DFT results

Task: estimate the PBEsol result for ordered Mg2Cd0.5Zn0.5As2 (space group Pm, monoclinic) (-1% equibiaxial strain in (100)).
Answer: lattice parameter a 6.660 angstrom, b 4.229 angstrom, lattice parameter c 7.222 angstrom, mass density 4.692 g cm⁻³, mean nearest-neighbour distance 2.622 angstrom and minimum distance from Cd to its nearest neighbors 2.664 angstrom

Q: What does PBE give for SnGeSi (space group Cm, monoclinic) (+1.6% equibiaxial strain in (001))?
A: The lattice parameter a is 14.15 angstrom, the b is 4.274 angstrom, the lattice parameter c is 5.913 angstrom, the mass density is 4.514 g cm⁻³, the mean nearest-neighbour distance is 2.498 angstrom and the minimum distance from Si to its nearest neighbors is 2.384 angstrom.

In the lab, unstrained TiO2 (rutile, P42/mnm) shows a density of 4.1 g/cm³ (powder).
Task: estimate the PBEsol result for TiO2 (space group P3_121, trigonal) (+2.4% equibiaxial strain in (0001)).
Answer: lattice parameter a 5.849 angstrom, lattice parameter c 6.073 angstrom, mass density 2.211 g cm⁻³, mean nearest-neighbour distance 1.814 angstrom, minimum distance from Ti to its nearest neighbors 1.814 angstrom and longest Ti–neighbour distance in the first coordination sphere 1.815 angstrom

Task: estimate the PBEsol result for PbSnSSe (space group R3m, rhombohedral).
Answer: lattice parameter a 4.189 angstrom, lattice parameter c 20.52 angstrom, mass density 6.981 g cm⁻³, mean nearest-neighbour distance 2.925 angstrom, minimum distance from Sn to its nearest neighbors 2.886 angstrom and longest Sn–neighbour distance in the first coordination sphere 2.969 angstrom

Q: What does PBE+D3(BJ) give for PbGeAs2 (space group R3m)?
A: The lattice parameter a is 3.982 angstrom, the lattice parameter c is 26.25 angstrom, the mass density is 5.940 g cm⁻³ and the mean nearest-neighbour distance is 2.528 angstrom.

Task: estimate the PBE result for MgLa2O4 (space group I4/mmm, tetragonal) (ε_[110] = +0.8%, uniaxial).
Answer: lattice parameter a 3.938 angstrom, lattice parameter c 12.55 angstrom, mass density 6.246 g cm⁻³, mean nearest-neighbour distance 2.145 angstrom, minimum distance from La to its nearest neighbors 2.315 angstrom and longest La–neighbour distance in the first coordination sphere 2.846 angstrom

Task: estimate the r2SCAN result for Zn3SeTe2 (space group P3m1, trigonal).
Answer: lattice parameter a 4.214 angstrom, lattice parameter c 20.76 angstrom, mass density 5.518 g cm⁻³, mean nearest-neighbour distance 2.556 angstrom, minimum distance from Te to its nearest neighbors 2.612 angstrom and longest Te–neighbour distance in the first coordination sphere 2.652 angstrom

In experiments on La2O3 (P-3m1) at ambient pressure, a = 3.938 Å and the density is 6.51 g/cm³ (approximate).
Q: What does PBE give for hexagonal La2O3 (space group P-3m1) (at 3 GPa)?
A: The lattice parameter a is 3.931 angstrom, the lattice parameter c is 6.098 angstrom, the mass density is 6.632 g cm⁻³ and the average nearest-neighbor distance at the 7-coordinate La site is 2.527 angstrom.